DFT results

With r²SCAN, we obtain for As in an interstitial position (As_i) in B1 magnesia (charge state -1) an on-site force constant of As along the softest direction of 22.3 eV/Å², an on-site force constant of As along the intermediate principal axis of 22.3 eV/Å² and a largest eigenvalue of the on-site force-constant matrix of As of 38.1 eV/Å².